Calculated properties

We ran r2SCAN + spin-orbit coupling on Ag2CdSiSe4 (I-42m) (remark: The undoped crystal's own electrons and holes change the coefficient by 10 μV/K or more up to 10¹⁹ per cm³ at 900 K, and the second set's often at heavier doping and lower temperature too. Those values hang on the gap, and on giving electrons and holes the same relaxation time. r2SCAN usually makes a gap too narrow. HSE06 gives these bands a gap of 1.40 eV) and found that its intrinsic carrier conc. (T = 600 K) is 1.1e+16 per cm³ and its intrinsic carrier conc. (T = 900 K) is 3.2e+17 per cm³.
When As2Se3 (P-1) is calculated with r2SCAN + spin-orbit coupling, the intrinsic carrier conc. (T = 900 K) is 2.7e+16 per cm³.